{"compound": "AlNSc₃", "space_group": "Pm-3m, No. 221", "method": "r2SCAN", "electrical resistivity due to phonon scattering at room temperature in the direction of highest conductivity (r²SCAN plus any spin-orbit coupling correction) [micro-ohm cm]": 22.53}
{"compound": "In₂PS", "space_group": "P4/mmm, No. 123", "system": "spin-orbit: if heavy", "method": "r2SCAN", "electrical resistivity due to phonon scattering at room temperature in the direction of highest conductivity (r²SCAN plus any spin-orbit coupling correction) [micro-ohm cm]": 12.45, "resistivity anisotropy ρ_max/ρ_min (r2SCAN, with any spin-orbit correction)": 1.15, "electrical resistivity due to phonon scattering at 77 K in the Ziman approximation, using r2SCAN with any correction for spin-orbit interaction [micro-ohm cm]": 1.68, "(1/ρ)(dρ/dT) of the phonon-limited resistivity at room temperature in r2SCAN with any SOC correction [% per K]": 0.374, "Drude momentum relaxation time of electrons at room temperature in r2SCAN, with any spin-orbit coupling correction included [fs]": 9.8, "r2SCAN plasma energy including any spin-orbit correction [eV]": 6.04}
{"compound": "Sr2CuSi", "space_group": "R3m", "method": "r2SCAN", "electrical resistivity due to phonon scattering at room temperature in the direction of highest conductivity (r²SCAN plus any spin-orbit coupling correction) [micro-ohm cm]": 24.79}
{"compound": "Al₃Co₃Si₄", "space_group": "Im-3m, No. 229", "method": "r2SCAN", "electrical resistivity due to phonon scattering at room temperature in the direction of highest conductivity (r²SCAN plus any spin-orbit coupling correction) [micro-ohm cm]": 30.43}
{"compound": "AlN₃Zr₄", "space_group": "P6₃/mmc, No. 194", "system": "spin-orbit: if heavy", "method": "r2SCAN", "electrical resistivity due to phonon scattering at room temperature in the direction of highest conductivity (r²SCAN plus any spin-orbit coupling correction) [micro-ohm cm]": 57.90, "resistivity anisotropy ρ_max/ρ_min (r2SCAN, with any spin-orbit correction)": 1.15, "electrical resistivity due to phonon scattering at 77 K in the Ziman approximation, using r2SCAN with any correction for spin-orbit interaction [micro-ohm cm]": 5.61, "(1/ρ)(dρ/dT) of the phonon-limited resistivity at room temperature in r2SCAN with any SOC correction [% per K]": 0.438, "Drude momentum relaxation time of electrons at room temperature in r2SCAN, with any spin-orbit coupling correction included [fs]": 11.5, "r2SCAN plasma energy including any spin-orbit correction [eV]": 2.58}
{"compound": "diniobium nitride (Nb₂N)", "space_group": "Pbcn, No. 60", "system": "spin-orbit: if heavy", "method": "r2SCAN", "electrical resistivity due to phonon scattering at room temperature in the direction of highest conductivity (r²SCAN plus any spin-orbit coupling correction) [micro-ohm cm]": 23.47, "resistivity anisotropy ρ_max/ρ_min (r2SCAN, with any spin-orbit correction)": 2.09, "electrical resistivity due to phonon scattering at 77 K in the Ziman approximation, using r2SCAN with any correction for spin-orbit interaction [micro-ohm cm]": 4.19, "(1/ρ)(dρ/dT) of the phonon-limited resistivity at room temperature in r2SCAN with any SOC correction [% per K]": 0.396, "Drude momentum relaxation time of electrons at room temperature in r2SCAN, with any spin-orbit coupling correction included [fs]": 9.2, "r2SCAN plasma energy including any spin-orbit correction [eV]": 3.86}
{"compound": "Al₄Be₁₇Co₃", "space_group": "P-43m, No. 215", "system": "spin-orbit: if heavy", "method": "r2SCAN", "electrical resistivity due to phonon scattering at room temperature in the direction of highest conductivity (r²SCAN plus any spin-orbit coupling correction) [micro-ohm cm]": 32.59, "resistivity anisotropy ρ_max/ρ_min (r2SCAN, with any spin-orbit correction)": 1.00, "electrical resistivity due to phonon scattering at 77 K in the Ziman approximation, using r2SCAN with any correction for spin-orbit interaction [micro-ohm cm]": 1.61, "phonon-limited TCR at room temperature [% per K]": 0.504, "Drude momentum relaxation time of electrons at room temperature in r2SCAN, with any spin-orbit coupling correction included [fs]": 12.7, "r2SCAN plasma energy including any spin-orbit correction [eV]": 3.43}
{"compound": "N₂ScTi", "space_group": "R-3m, No. 166", "system": "spin-orbit: if heavy", "method": "r2SCAN", "electrical resistivity due to phonon scattering at room temperature in the direction of highest conductivity (r²SCAN plus any spin-orbit coupling correction) [micro-ohm cm]": 14.61, "resistivity anisotropy ρ_max/ρ_min (r2SCAN, with any spin-orbit correction)": 1.07, "electrical resistivity due to phonon scattering at 77 K in the Ziman approximation, using r2SCAN with any correction for spin-orbit interaction [micro-ohm cm]": 0.74, "(1/ρ)(dρ/dT) of the phonon-limited resistivity at room temperature in r2SCAN with any SOC correction [% per K]": 0.489, "τ_Drude(300 K) [fs]": 9.7, "unscreened plasma frequency ωp from the r²SCAN functional [eV]": 5.74}